Computed values

[RPBE//r2SCAN+rVV10] uncovered monoclinic WO₃ (001), etch step *OH + *OH → *O + H2O(g) (H2O forming from OH and a neighbouring OH; once the site has reacted with 2 HF), surface area of 1.08 nm² per cell (remark: not checked against measurements; a better way to the gas may need less; the initial surface may have a lower form): overall barrier (largest rise from any state to a later one, desorption included) = 1.45 eV
[BEEF-vdW on rescaled rev-vdW-DF2 geometries] outdiffusion of atomic hydrogen at the cobalt/silicon-terminated CoSi₂(110) surface, H coverage 9.9 nm⁻² (8 per cell), least strongly bound atom, lowest-energy site at depth 2.15–4.3 Å → lowest-energy subsurface site at depth ≤ 2.15 Å, others stay on the surface (remark: not checked against measurements): overall barrier (without zero-point energy) = 0.21 eV
[RPBE on rescaled rev-vdW-DF2 geometries] near-surface outward diffusion of atomic O in the Al-terminated NiAl(100) slab, oxygen at 1.5 atoms per nm², moving from its lowest energy minimum at depths of 2.15 to 4.3 Å to its lowest at depths up to 2.15 Å (remark: not checked against measurements): overall barrier (without zero-point energy) = 0.08 eV
[RPBE on rescaled rev-vdW-DF2 geometries] H in-diffusion at the ferromagnetic Ni(111) surface, weakest-bound of 7 H adatoms per supercell (14.7 atoms/nm²), from its preferred subsurface site in the top 2.15 Å to its preferred site 2.15 to 4.3 Å below the surface, others still adsorbed (remark: not checked against measurements): overall barrier (without zero-point energy) = 0.51 eV
[BEEF-vdW on rescaled rev-vdW-DF2 geometries] outward oxygen transport at the (0001)-oriented titanium surface, oxygen at 1.9 atoms per nm², moving from its lowest energy minimum at depths of 2.15 to 4.3 Å to its lowest at depths up to 2.15 Å (remark: the same calculation in rev-vdW-DF2 missed its lab check; magnetic, but relaxed without spin; a lower route may have been missed): overall barrier (without zero-point energy) = 2.09 eV
[RPBE//r2SCAN+rVV10] LiF(100), ligand transfer F* + SiI4 → I* + SiFI3, which hands I to a top Li atom (originally bonded to 5 F), 1.18 nm² cell (remark: r2SCAN+rVV10 missed its lab check on barriers; the product has a lower form): overall barrier (largest rise from any state to a later one, desorption included) = 1.37 eV
[r2SCAN+rVV10] AlF₃ in amorphous form, ligand transfer F* + Zn(C2H5)2 → C2H5* + ZnF(C2H5), which hands C2H5 to a top Al atom (originally bonded to 5 F), surface area of 1.39 nm² per cell (remark: this method missed its lab check on barriers; a lower path may exist; a more strongly bound state lies off this path; one site of one small amorphous model; the barrier may be largely the molecule's release from another site; the saddle may be that of another motion): overall barrier (largest rise from any state to a later one, desorption included) = 1.74 eV
[r2SCAN+rVV10 on rescaled rev-vdW-DF2 geometries] inward diffusion of N at the Si-terminated hexagonal MoSi2(10-11) surface, the most weakly bound atom of an adsorbed layer of 5.6 N atoms/nm² (4 per cell), with the others left on the surface, from its most stable site on the surface to that up to 2.15 Å deep (remark: not checked against measurements; the layer reconstructs the surface, and other reconstructions may be lower; metastable, as a structure with another adatom moved lies lower; a whole plane shifted sideways, so it may depend on the slab's size; a lower route may have been missed; the saddle leads to a state with another adatom moved): overall barrier (without zero-point energy) = 1.35 eV
[r2SCAN+rVV10] Ge(100)-(2×1):H with one H per dimer atom, etch step (*Ge)2(*GeH)Ge• + Br2(g) → (*Ge)2(*GeH)GeBr + Br(g) (the dangling bond taking Br from Br2), simulation cell of 1.28 nm² (remark: this method missed its lab check on barriers; no saddle was found; other bonds change too; semilocal DFT tends to lower or remove radicals' barriers): overall barrier (largest rise from any state to a later one, desorption included) = 1.22 eV
[RPBE on rescaled rev-vdW-DF2 geometries] surfaceward diffusion of N at C49-TiSi₂(021) (Si termination), axes a < c < b, the most weakly bound atom of an adsorbed layer of 4.9 N atoms/nm² (4 per cell), with the others left on the surface, from its most stable site up to 2.37 Å deep to that on the surface (remark: not checked against measurements; the real surface would probably be partly covered by its own adatoms): overall barrier (without zero-point energy) = 0.64 eV
[rev-vdW-DF2//r2SCAN+rVV10] hydroxyl-covered α-Al₂O₃(0001) surface bearing 15.3 bridging OH groups nm⁻², reaction O-AlMe(OiPr)* + OH → O-Al(OH)(OiPr)* + Me (ligand's substitution by a radical; following O-H* + AlMe2(OiPr) → O-AlMe(OiPr)* + CH4; the grafted Al is bonded to one O and one OH of the surface), A = 1.37 nm² per surface cell (remark: not checked against measurements; no saddle was found): overall barrier (largest rise from any state to a later one, desorption included) = 0.27 eV
[rev-vdW-DF2] inward migration of O at the NbSi₂(10-12) surface with Si termination, O coverage 1.0 atoms/nm², from the most stable surface site to the most stable subsurface site up to 2.15 Å deep (remark: not checked against measurements; the saddle leads to a state with a displaced host atom): overall barrier (without zero-point energy) = 2.26 eV, zero-point correction to the barrier = -0.01 eV